formula & symmetry & system & functional & remark & result \\
\hline
MgMnIn4S8 & R3m & Sb substituting for S (next to 3 In and 1 Mg), 1 in 16 & PBEsol+DMFT & not the ground state & largest lasting moment of a d shell in the paramagnet 4.788 μB; largest instantaneous moment of a d shell 4.810 μB \\
Sn4Ge4Se7S5 & P1 & - & rev-vdW-DF2 & - & formation energy -0.39 eV per atom \\
HfRhCuAl & F$\bar{4}$3m & (110) facet, 8.8 Å thick & DFT-PBEsol & - & surface energy 1.83 J/m² \\
Sr$_3$Ag$_2$Fe$_2$O$_5$S$_2$ & I4/mmm & neutral vacancy on the iron sublattice (V$_{Fe}$), supercell size: 28 atoms & DFT-PBEsol & not the ground state & density of states within about 0.4 eV of the Fermi level 0.260 states/eV per atom; spin polarisation near the Fermi level -42.48 %; net spin moment of the cell 10.18 μB; largest spin moment on one atom 3.023 μB \\
Cs$_2$V$_5$O$_{13}$ & I4mm & - & HSE12s & doubtful & calculated widest gap near the Fermi level 2.994 eV \\
Sc$_7$As$_2$Te$_2$ & Imm2 & neutral vacancy on the arsenic sublattice (V$_{As}$), supercell size: 33 atoms & DFT-r2SCAN & doubtful: the average over energy may be far from the value at the Fermi level itself, and can even change the other way & density of states within about 0.4 eV of the Fermi level 0.939 states/eV per atom \\
Y4Co4InGa & P4/m & - & DFT (LDA) & doubtful: it includes the strain energy of another functional's geometry & energy of mixing from Y2Co2In and Y2Co2Ga in the P4/mbm structure -0.781 meV/atom \\
Hf6TiN7 & R-3m & O substituting for N (site 2 of 4), 14.3% O & DFT-r2SCAN & - & density of states within about 0.4 eV of the Fermi level 0.332 states/eV per atom \\
PdIn$_2$ & Fddd & (010) facet, 7.4 Å thick & DFT-r2SCAN & - & density of states within about 0.2 eV of the Fermi level 0.416 states/eV per atom \\
UPO$_4$Cl & Cmcm & sulfur dopant on a chlorine site (S$_{Cl}$), on 1 of 4 sublattice sites & DFT-HSE06 & - & net spin moment of the cell 7 μB; largest spin moment on one atom 1.655 μB \\
RuPt$_5$Ag$_4$Cu$_4$ & P1 & - & SevenNet-l3i5 (machine-learned potential) & - & bulk modulus 160 GPa \\
LaScC & Pmmn & neutral scandium self-interstitial (Sc$_{i}$), supercell size: 36 atoms & DFT-HSE06 & - & density of states within about 0.4 eV of the Fermi level 0.553 states/eV per atom \\
Ti$_4$SnTe$_8$ & R$\bar{3}$m & selenium dopant on a tellurium site (Se$_{Te}$) (4-fold site), on 1 of 16 sublattice sites & vdW-DF3-opt2 & doubtful: it includes the strain energy of another functional's geometry & substitution energy -0.75 eV \\
MgGa$_2$ & I4/mmm & zinc dopant on a magnesium site (Zn$_{Mg}$), on 1 of 9 sublattice sites & DFT-r2SCAN & - & density of states within about 0.4 eV of the Fermi level 0.361 states/eV per atom \\
MoIr$_4$Cu$_3$Al$_4$ & C2 & neutral vacancy on the aluminum sublattice (V$_{Al}$) (next to 5 Al, 5 Cu and 2 Ir), 36-atom host supercell, chemical potentials taken from the elemental phases & DFT-HSE06 & doubtful: it includes the strain energy of another functional's geometry & formation energy 1.97 eV \\
Rb$_2$ReCl$_6$ & Fm$\bar{3}$m & (111) facet, 17.2 Å thick & DFT-r2SCAN & not the ground state & magnetic moment 0.33 μB per atom \\
Au$_4$AgCu$_2$Sn$_5$ & P3m1 & neutral vacancy on the gold sublattice (V$_{Au}$) (site 4 of 4), 36-atom host supercell, chemical potentials taken from the elemental phases & DFT-PBEsol & - & formation energy 0.79 eV \\
LiMnF4 & P21/c & (110) surface, 8.5 Å film & MACE-MPA-0 (machine-learned potential) & - & surface energy 0.64 J/m² \\
In$_7$As$_3$Sb$_4$ & R3m & tin dopant on an antimony site (Sn$_{Sb}$) (site 4 of 4), x_Sn = 8.33% & r²SCAN+rVV10 & doubtful & net spin moment of the cell 0.330 μB; largest spin moment on one atom 0.039 μB \\
SrPtAl6 & P4/mmm & neutral Sr interstitial, 32-atom cell & rVV10 & - & density of states within about 0.4 eV of the Fermi level 0.285 states/eV per atom \\
TaMoCo$_3$Al$_7$ & P1 & - & optB88-vdW & - & density of states within about 0.4 eV of the Fermi level 0.711 states/eV per atom \\
FrK2NbO4 & I-42m & (100) surface, 13.0 Å film & HISS & - & ionization energy 6.92 eV \\
Zr$_2$TiPt$_2$NiGe$_3$ & Imm2 & - & DFT-r2SCAN & - & volume 18.0 Å³ per atom \\
Zr$_2$PtGe & P2$_1$/m & (010) facet, 5.9 Å thick & r²SCAN+SOC & - & density of states within about 0.2 eV of the Fermi level 0.807 states/eV per atom \\